Within r2SCAN+U, rubidium vanadium oxide (Rb₂VO₃) in Cmcm, no. 63 is found to have a volume per atom of 17.0 Å3/atom.
Within DFT-r2SCAN, hexagonal ErInO₃ (213̄0) is found to have a specific surface energy of 1.15 J m-2.